Calculated properties

Al3Ga2PdMg3 [P31m, no. 157], neutral v_Mg, simulation box of 27 atoms; rMS-RPBEl; density of states within about 0.4 eV of the Fermi level: 0.366 states/eV per atom
Al3Zn4AuLa2 [P-4m2, no. 115], neutral v_Al (5-fold site), simulation box of 30 atoms; r²SCAN+SOC; density of states within about 0.4 eV of the Fermi level: 0.490 states/eV per atom
Ti3Co4Al [P4/mmm]; GGA-PBEsol; density of states within about 0.4 eV of the Fermi level: 0.875 states/eV per atom; spin polarisation near the Fermi level: 19.11 %; largest spin moment on one atom: 0.698 μB
Co3MnHf2 [R-3m, no. 166], Ru_Co, 1 out of 12; HSE; density of states within about 0.4 eV of the Fermi level: 0.413 states/eV per atom; spin polarisation near the Fermi level: -4.20 %; largest spin moment on one atom: 3.482 μB
HfZrNb2S8 [C2/m], neutral Nb-on-S antisite (site 4 of 4), 24-atom cell; HSEsol; density of states within about 0.4 eV of the Fermi level: 0.281 states/eV per atom
GaZn3Au4Ba2 [P-4m2, no. 115]; rev-vdW-DF2; density of states within about 0.4 eV of the Fermi level: 0.476 states/eV per atom
MnPd6Al [P4/mmm], neutral C interstitial, 32-atom cell; r²SCAN+rVV10; density of states within about 0.4 eV of the Fermi level: 0.654 states/eV per atom; spin polarisation near the Fermi level: 1.11 %; net spin moment of the cell: 17.37 μB; largest spin moment on one atom: 4.217 μB
Ni2Co2Ge3Si5 [Cm, no. 8], Fe_Co (next to 4 Ge and 4 Si), dopant: Fe, 25%; GGA-PBEsol; density of states within about 0.4 eV of the Fermi level: 0.301 states/eV per atom